Hf5Sb3(21-30) (P6_3/mcm, #193) by r2SCAN → E_surf 1.2 J/m²
In17WMo3O36(0 1 -2) (P1, #1) by r2SCAN → E_surf 0.8 J/m²
HoAu2Zn9 (I41/amd), (110) surface by r2SCAN → E_surf 1.2 J/m²
Ti7GeO16(0 1 -2) (P1, #1) by r2SCAN → E_surf 1.1 J/m²
Nb2PdTe6(10-11) (P-31m, #162) by r2SCAN+rVV10 (remark: perhaps lowered by a distortion) → E_surf 0.3 J/m²
EuLu2O4(0 0 1) (Pnma, #62) by r2SCAN → E_surf 1.1 J/m²
BaPdTl (Pbcm), (102) surface by r2SCAN → E_surf 0.5 J/m²
LaRuSiN (P4/nmm), (001) surface by r2SCAN → E_surf 1.1 J/m²
ScNiZn(1 0 1) (Pnma, #62), non-spin-polarized by r2SCAN → E_surf 1.6 J/m²
YNiSn(2 1 0) (Pnma, #62), non-spin-polarized by r2SCAN → E_surf 1.3 J/m²
V20PtSi4C7 (Cmm2), (111) surface by r2SCAN → E_surf 2.7 J/m²
GdHfRh2(1 0 2) (P4/mmm, #123) by r2SCAN → E_surf 1.5 J/m²
Cu2GaTe3 (Cc), (010) surface by r2SCAN → E_surf 0.4 J/m²
Ta2NbRh3 (Pmma), (304) surface by r2SCAN → E_surf 2.6 J/m²
CdC2O2N2H6I2(0 1 -2) (P-1, #2) by r2SCAN+rVV10 → E_surf 0.2 J/m²
Mg2PdGa3(1 1 0) (Cm, #8) by r2SCAN → E_surf 1.0 J/m²
PbMg24Zn4Ni3O32(1 0 0) (I4/mmm, #139) by r2SCAN+U → E_surf 0.9 J/m²
Ba3Ga4O9(0001) (R-3m, #166) by r2SCAN → E_surf 0.6 J/m²
Mn3Ru2Si3(0001) (P6_3/mcm, #193) by r2SCAN → E_surf 1.6 J/m²
Ti2TaPt5(1 0 1) (Ibam, #72) by r2SCAN → E_surf 2.1 J/m²
Ba9Sc2Si6O24(10-11) (R-3, #148) by r2SCAN → E_surf 1.0 J/m²
Y18Cu6ZrSi5S42 (R3), (0001) surface by r2SCAN (remark: may be polar) → E_surf 0.8 J/m²
La2SnTe(1 0 5) (I4_1/amd, #141) by r2SCAN → E_surf 0.7 J/m²
Cr4Al(2 1 0) (I4/m, #87) by r2SCAN → E_surf 2.6 J/m²